First-principles data

crystal; symmetry; system; theory; remark; result
transition state in the aqueous oxidation of the Si-H bond of Si(SiH3)2F-H (a cluster model of silicon) by H2O2 with HF; -; "3 further explicit waters, etchant at 1 mol/L, its parts already together, one-step oxidation; at this point: Si-O forms, H-O forms, Si-H breaks, O-O breaks and 4 H transfers"; B3LYP-D4/C-PCM; -; "silicon–hydrogen separation along the bond to the leaving group 1.556 Å; magnitude of the imaginary frequency ν‡ 608 1/cm; Si-O distance (forming bond) 1.818 Å; attack angle relative to the bond to the leaving group 61 degrees"
methyl-terminated amorphous SiO2 with residual OH (2.8 Si-CH3 and 1.4 OH per nm²), a model of SiOCH; -; reaction Ru(tmm)(CO)3 → Ru(tmm)(CO)2* + CO (Ru(tmm)(CO)3 = tricarbonyl(trimethylenemethane)ruthenium), 10 Pa gas pressure, 1.45 nm² cell; transition-state theory on HSE06-D3(BJ)//r²SCAN+rVV10; "r2SCAN+rVV10 missed its lab check on sticking probabilities; one patch of a glass that a learned potential made; the slab may have a lower form; with estimated vibrations"; log10 of the first-order rate constant for reaction of the adsorbed species, in s⁻¹, at 250 °C -4.7
non-crystalline HfO2 with 6.7 surface OH groups per square nanometer; -; "reaction MoO2Cl2 → MoO2Cl* + Cl* at a full inhibitor layer of acetylacetone (enol) (bound by Hacac + OH* → C5H7O2* + H2O; 3.3 per nm²), less one molecule per cell,, A = 1.19 nm² per cell"; ωB97M-V//r²SCAN+rVV10; "not checked against measurements; from a constrained structure, not a true saddle; one patch of a glass that a learned potential made; the top may be a constrained point on the way into the layer"; "TS energy relative to separated reactants 0.06 eV; ΔE‡ shift of the TS level by the inhibitor (inhibited − uninhibited, best site on each) 1.66 eV"
an N dangling bond (backed by two Ga and one Al) near the interface of Si3N4 on the polar faces of Al0.25Ga0.75N; -; 0.9 Å into the Al0.25Ga0.75N from interface 2, the N face, (000-1), of Al0.25Ga0.75N against Si3N4, total charge 0, reaction: N• + H2 → N-H + H; HISS; "one path at one site in one model; the released atom ends up bonded, not free; an end point may not be fully relaxed; more than one step, with one saddle converged; the path dips below its end; not checked against measurements"; reverse barrier 0.91 eV
reaction Sc(cyclo[CCHCHCHCH])CpCl* → ScCpCl* + cyclo[CCHCHCHCH]* on Al/Sc-terminated Al3Sc(111); -; -; harmonic transition-state theory on rev-vdW-DF2; this method missed its lab check on barriers; "log10 of the forward rate coefficient in s⁻¹ at 200 °C 5.6; log10 of the forward rate coefficient in s⁻¹ at 300 °C 6.9; log10 of the forward rate coefficient in s⁻¹ at 400 °C 7.7; 300 °C reverse rate constant per site at unit coverages, log10(k/s⁻¹) 8.8"
wurtzite-structure (B4) CoO(0001) with 5.7 bridging OH per nm², standing in for the native oxide of cobalt; -; "tricarbonyl(trimethylenemethane)ruthenium adsorbed on a full inhibitor layer of acetylacetone (enol) (bound by Hacac + OH* → C5H7O2* + H2O; 2.8 per nm²), A = 1.40 nm² per cell"; r²SCAN+rVV10; -; "d_min(H_mol–H_surf) 2.15 Å; vertical distance of the precursor's Ru above the undisturbed layer's highest heavy atom 2.1 Å; adsorbate net charge from Bader analysis -0.02 e"
gas-phase reaction SnBr4 + H2S → SnBr3(SH) + HBr; -; -; CCSD(T)//PBE0-D3(BJ); not checked against measurements; molar enthalpy of reaction, Δ_rH_m, at 298 K 33.4 kJ mol⁻¹
electron-impact fragmentation of AlCl2(NH2) gas into the positive ion AlCl2⁺ and the negative ion NH2⁻; -; -; r²SCAN-D4//ωB97X-D3(BJ); not checked against measurements; minimum energy thermochemically required for the reaction at 0 K 11.75 eV
the reaction MoCl4* + BH2* → MoCl3* + BH2Cl* on Mo(321); -; -; optB88-vdW//rev-vdW-DF2; "the same calculation in rev-vdW-DF2 missed its lab check; the barrier may be too low, as DFT didn't follow the whole path; a much lower path may exist; only an estimate, as no saddle converged; a reactant or product has no intact minimum"; barrier height from the separately adsorbed reactants 1.99 eV
non-crystalline TiO2 with 4.1 surface OH groups per square nanometer; -; tris(acetylacetonato)ruthenium adsorbed, 10 Pa gas pressure, 1.46 nm² cell; transition-state theory on optB88-vdW//r²SCAN+rVV10; "not checked against measurements; a lower, reacted state exists; one patch of a glass that a learned potential made"; lg θeq for molecular adsorption at 250 °C, with no reactions considered -1.2
HBr on 1 ML H-capped Si(110) (one H atop each top Si); -; not dissociated, surface concentration 0.80E14 cm-2; r²SCAN+rVV10; -; "energy cost of deforming the surface to its adsorbed geometry 0.00 eV; energy cost of distorting the adsorbate from its free geometry to its adsorbed geometry 0.00 eV; interaction energy of the strained adsorbate and surface in the distortion/interaction analysis -0.15 eV; change in nonlocal dispersion energy on adsorption -0.09 eV; change in zero-point energy upon adsorption 0.02 eV; highest adsorbate harmonic frequency 2500 1/cm"
nitrogen incorporated in place of oxygen in an amorphous oxide of In, Ga and Zn in the atomic ratio 1:2:1; -; O site originally coordinated by Ga (1.84 Å), Zn (1.92 Å) and In (2.10 Å), EF at the CBM, referenced to ½N2 and ½O2; HSE06; "a learned potential made the glass; not checked against measurements, and a related check on crystals missed; one site in one model"; formation energy in charge state +1 6.08 eV
5-atom Ta cluster on clean beta-phase Mo2N(001); -; non-reacted adsorption configuration; RPBE; "the same calculation in r2SCAN+rVV10 missed its lab check; rests on an intact structure that is metastable against reacting with the surface"; energy of the heaped or upright form less the flat-lying form -0.32 eV
transition state of the gas-phase reaction Si(CH3)3(N(CH3)2) + Si(O)(OSiH3)3 → Si(CH2)(CH3)2(N(CH3)2) + Si(OH)(OSiH3)3; -; "doublet path; second reactant: a molecular model of a non-bridging oxygen, which is an Si-O radical; surface modeled: silica"; ωB97X-D3(BJ); -; "d(C–H) of the breaking bond 1.17 Å; C-H Mayer bond order (breaking bond) 0.71; O-H distance (forming bond) 1.44 Å; Mayer bond order between the bond-forming O and H atoms 0.22"
Pbca-phase ZrO2:V (V on 12.5% of cation sites) with compensating cation vacancies on 3.12% of cation sites; -; fully relaxed, single Zr27V4O64 SQS; r²SCAN+rVV10; not checked against measurements; "smallest pseudocubic lattice constant 4.981 Å; median of the three pseudocubic lattice parameters 5.074 Å; long-axis lattice parameter of the pseudocubic cell 5.230 Å"
4H-SiC; -; Cl replacing C paired with interstitial O (Cl_C–O_i), 4H polytype, charge 0, spin 1/2, on the quasi-cubic site of C, about Cs symmetry, nucleus: Si with 4 C at 1.87 to 1.89 Å, 4.83 Å from the atom with the most spin, mean of 2 alike; r²SCAN on HSE06 geometries; the isotropic part lacks core polarization; "²⁹Si Fermi contact term -29.1 MHz; b(²⁹Si) (A∥ = a + 2b) -1.54 MHz"
zinc-blende GaP; -; interstitial H (H_i), charge -1, C3v symmetry, local vibrational mode: the 2nd highest of 2, a bend or wag of H across its bond to Ga, 2-fold degenerate; RPBE at r²SCAN's lattice; -; harmonic mode frequency ω (64-site supercell, Brillouin zone sampled at one point) 811 1/cm
gas-phase reaction Ru(tmm)(CO)2 + Si(CH3)(OSiH3)3 → Ru(Si(OSiH3)3)(CH3)(tmm)(CO)2; -; "second reactant: a molecular model of a methyl; surface modeled: a low-k organosilicate; tmm: trimethylenemethane"; PW6B95-D3(BJ)//ωB97X-D3(BJ); not checked against measurements; activation enthalpy ΔH‡ at 298 K for the singlet pathway from isolated reactants 26.2 kJ mol⁻¹
Ru; P63/mmc, #194; interstitial F (F_i), HF/H2 atmosphere at 1 bar per gas, in the absence of compound formation; RPBE on rescaled r²SCAN geometries; not checked against measurements; "base-10 logarithm of the solid solubility of fluorine at 100 °C in atoms per matrix atom -89.6; base-10 logarithm of the solid solubility of fluorine at 400 °C in atoms per matrix atom -51.8; base-10 logarithm of the solid solubility of fluorine at 800 °C in atoms per matrix atom -34.2"
NiAs-type PtBi; -; -; RPBE; not checked against measurements; "ballistic conductance per unit area across the (0001) plane 0.669 ×10¹⁵ S/m²; ballistic conductance per unit area across the (10-10) plane 0.783 ×10¹⁵ S/m²; ballistic conductance per unit area across the (11-20) plane 0.799 ×10¹⁵ S/m²; ballistic conductance per unit area across the (10-11) plane 0.742 ×10¹⁵ S/m²; orientation-averaged ballistic conductance per unit area 0.738 ×10¹⁵ S/m²"
gas-phase reaction Hf(nPr)4 → Hf(nPr)3 + nPr; -; -; r²SCAN-D4//PBE0-D3(BJ); not checked against measurements; bond dissociation enthalpy at 298 K 296.0 kJ mol⁻¹
amorphous InGaZnO4 (cooled at 3 K/ps); -; "O atom (bonded to 2 In, 1 Ga and 1 Zn; 2.88 Å from the defect) at interstitial H (charge -1; as H on metal; nearest metals Zn at 1.7 Å, In at 1.8 Å, In at 2.8 Å, Ga at 3.3 Å and Zn at 3.5 Å)"; HSE06 on r²SCAN geometries; "such values missed their lab check; a learned potential made the glass; usually not the lowest form at this charge; the sign means little, as η is near 1"; C_Q(¹⁷O) -2.63 MHz
reaction Si2H6* → SiH3SiH2* + H* on Ni/Si-terminated NiSi(111) precovered with 1.9 acac per nm²; -; 1.54 nm² cell, acac: acetylacetonate; RPBE//rev-vdW-DF2; not checked against measurements; ΔE of reaction with adsorbates at infinite separation -0.86 eV
GaCl3/Co(0001), clean surface; -; not dissociated, surface concentration 1.19E14 cm-2; rev-vdW-DF2; "the same calculation in r2SCAN+rVV10 missed its lab check; counts from the monomer, though the vapour can be largely dimers; at best metastable, as a reacted form is lower in r2SCAN+rVV10"; adsorption energy, negative when adsorption is favourable -1.96 eV